Simulation summary

compound & symmetry & system & functional & remark & result \\
\hline
clean Cu(111) surface after uptake of 4.6 S atoms/nm² & - & reaction 1/2 S2(g) → S(surface), simulation cell with a 0.66 nm² cross-section parallel to the surface & RPBE//r²SCAN+rVV10 & r2SCAN+rVV10 missed its lab check & mean reaction energy between zero coverage and this coverage -1.47 eV; mean differential reaction energy over the coverage step from 1.5 per nm² to this coverage -1.47 eV \\
amorphous InGaZnO$_{4}$ (a-InGaZnO$_{4}$) & - & O atom (bonded to 2 In and 1 Ga at 1.88 to 2.22 Å), defect-free, melt-quenched sample 1 & r2SCAN & such values missed their lab check; a learned potential made the glass & ¹⁷O NMR quadrupolar coupling parameter C_Q 4.20 MHz; electric field gradient asymmetry parameter 0.58 \\
aqueous-phase [Cu(NH$_{2}$OH)$_{2}$(H$_{2}$O)$_{4}$]2+ & - & octahedral, doublet, ligand bound by 1 O on N and 1 amine N, protonated at O on N and amine N; ligand, in any protonation state: hydroxylamine & ωB97M-V/SMD//B3LYP-D4 with no outer waters & - & Wiberg bond order from Cu to the ligand's O on N 0.25; WBI(Cu–N_amine) 0.26; minimum copper–water Wiberg bond index 0.05; greatest Cu–O$_{w}$ Wiberg index among the water ligands 0.16 \\
model structure 2 for the SiO$_{2}$-on-Si(001) system & - & Si atom (bonded to 1 H at 1.46 Å, 1 O at 1.66 Å and 2 Si at 2.37 to 2.38 Å; bonded to the added H; 2.6 Å into the Si from the interface) at a regular Si-Si bond with added H and Cl (charge 0; 1.0 Å into the Si from the interface) in a stack & r²SCAN ΔSCF on HSE06 geometries & atoms' shifts narrowly missed their lab check; one small model of the interface; the frozen core made Si's shifts 12% too large in test molecules & ΔE$_{B}$(Si 2p) referenced to the mean E$_{B}$ inside the Si without the defect 1.05 eV \\
gaseous Ni(NMe2)⁻ & - & triplet, anion of: (dimethylamido)nickel & ωB97M-V//ωB97X-D3(BJ) & the singlet is spin-contaminated, so the true gap is probably about twice this; a ground state's spin is unsure & electronic energy difference (singlet minus triplet) 0.18 eV \\
clean ruthenium (0001) versus OH-terminated amorphous SiO$_{2}$ (4.1 OH/nm²) & - & initial uptake of tris(dimethylamino)silane after the inhibitor (dimethylamino)trimethylsilane (100 Pa; a full layer wherever it stays), partial pressure of the precursor: 10 Pa & transition-state theory on rev-vdW-DF2//r²SCAN+rVV10 (no better than guessing on published processes) & this method missed its lab check on sticking probabilities; first steps on ideal surfaces, not a film's selectivity; one patch of a glass that a learned potential made; the slab has a lower form; this approach missed its lab check on selectivity; uptake on Ru(0001) is rough; uptake on SiO2 is rough & log10[uptake rate on Ru(0001) / uptake rate on SiO$_{2}$] at 150 °C 17.8; log10[uptake rate on Ru(0001) / uptake rate on SiO$_{2}$] at 250 °C 14.6 \\
Al at the coincidence boundary between Cu (111) and Ti (0001) & - & 0.66 nm² of interface per solute atom, supercell with 4:3 surface cells, rotation angle 30°, in-plane strains in Ti of -0.6% and -0.6% & r2SCAN & not checked against measurements; an idealized interface, with no sites tried inside the Ti; the conductor would break within itself first & E$_{seg}$,FS (solute, bulk Cu substitutional site to Cu fracture surface, negative if bound) -0.18 eV \\
gaseous As2 & - & name: diarsenic & CCSD(T)//ωB97X-D3(BJ) & not checked against measurements & vertical EA 0.61 eV; adiabatic electron affinity (EA_a) 0.84 eV; anion vertical detachment energy 0.80 eV \\
gas-phase ion-pair formation e⁻ + Rh(C5Me5)(cod) → Rh(cod)⁺ + C5Me5⁻ + e⁻ & - & cod: 1,5-cyclooctadiene & r²SCAN-D4//ωB97X-D3(BJ) & not checked against measurements & thermochemical onset at 0 K 8.57 eV \\
CH$_{3}$NC(CH$_{3}$)NCH$_{2}$* dissociation to CH$_{3}$NC(CH$_{3}$)NCH* + H* at the (111) surface of iridium & - & - & RPBE//rev-vdW-DF2 & not checked against measurements & reaction energy with each species adsorbed separately 0.16 eV \\
RuAl & #221 & self-supporting film (orientation (111), thickness 0.78 nm), 9 atomic planes, Al termination on each side, ordered O adsorption on the top surface at 6.5 atoms nm⁻², [10-1] transport at 300 K & PBEsol on rescaled r²SCAN geometries & not checked against measurements & width-normalised ballistic conductance for a chemical potential shift of -0.2 eV 5.07 G₀/nm; width-normalised ballistic conductance for a chemical potential shift of -0.1 eV 4.14 G₀/nm; width-normalised ballistic conductance for a chemical potential shift of +0.1 eV 4.51 G₀/nm; width-normalised ballistic conductance for a chemical potential shift of +0.2 eV 5.21 G₀/nm \\
the gas-phase dissociation MoO2Cl(OEt)⁻ → MoO2(OEt) + Cl⁻ & - & - & ωB97M-V//ωB97X-D3(BJ) & not checked against measurements & E$_{diss}$ at 0 K 2.69 eV \\